Simulation summary

## trigonal HfSn2S3Se3 in P3m1
rev-vdW-DF2 results
remark: doubtful: it includes the strain energy of another functional's geometry
formation energy per atom: -0.80 eV atom⁻¹